Cs3ReH6 (space group Fm-3m) | DFT-LDA | density of states within about 0.2 eV of the Fermi level: 0.664 states/eV per atom | spin polarisation near the Fermi level: -100 % | largest spin moment on one atom: 1.210 μB
Lu₂IrCo (space group P4/mmm), under an applied pressure of 2.5 GPa | vdW-DF-cx (remark: doubtful: the k-mesh, or the interpolation on it, may be too coarse) | density of states within about 0.2 eV of the Fermi level: 0.427 states/eV per atom
YScAu2Pb2 (space group P3m1) | DFT (PBEsol) (remark: doubtful: the average over energy may be far from the value at the Fermi level itself, and can even change the other way) | density of states within about 0.2 eV of the Fermi level: 0.230 states/eV per atom
Y₂MnRu₂ (space group Immm) | r2SCAN meta-GGA | density of states within about 0.2 eV of the Fermi level: 0.603 states/eV per atom | spin polarisation near the Fermi level: 17.26 % | shear modulus (Hill average): 36.54 GPa | Young's modulus (Hill average): 97.94 GPa | largest spin moment on one atom: 3.924 μB | Poisson's ratio (Hill average): 0.340
FePt₃ (space group I4/mmm), (001) in-plane biaxial strain of +1.5% | HSE06 hybrid DFT | density of states within about 0.2 eV of the Fermi level: 0.571 states/eV per atom | spin polarisation near the Fermi level: -39.23 % | largest spin moment on one atom: 3.740 μB [experiment: unstrained FePt3 (Pm-3m): ordered moment = 3.3 μB (for Fe)]
Hf₅AgIn₄ (space group P4/mmm) | WC | density of states within about 0.2 eV of the Fermi level: 0.628 states/eV per atom
Ni₃P₂ (space group P4̄m2) | optB86b-vdW | density of states within about 0.2 eV of the Fermi level: 0.740 states/eV per atom
Rh₃AgCu₂Al₂ (space group Pmmm), uniaxially strained by +1.6% along [010] | MS0 | density of states within about 0.2 eV of the Fermi level: 0.387 states/eV per atom
Ba₄Al (space group I4/m) | r2SCAN meta-GGA | density of states within about 0.2 eV of the Fermi level: 0.872 states/eV per atom | shear modulus (Hill average): 6.45 GPa | Young's modulus (Hill average): 16.13 GPa | elastic constant C11: 14.47 GPa | elastic constant C12: 9.05 GPa | elastic constant C13: 5.98 GPa
SnZn₄SSe₄ (space group R3m) | r2SCAN+rVV10 | density of states within about 0.2 eV of the Fermi level: 0.118 states/eV per atom
LaRh2O6 (space group P-31m), +1.2% biaxial strain in the (10-10) plane | r2SCAN meta-GGA | density of states within about 0.2 eV of the Fermi level: 0.280 states/eV per atom | spin polarisation near the Fermi level: -82.60 % | largest spin moment on one atom: 0.815 μB | energy relative to the unstrained cell: 1.869 meV/atom | mean in-plane stress, positive in tension: 2.094 GPa
CrRu₂Ir₆ (space group C2/m), +1.6% (001) biaxial strain, out-of-plane dimension fixed | r2SCAN-L | density of states within about 0.2 eV of the Fermi level: 0.994 states/eV per atom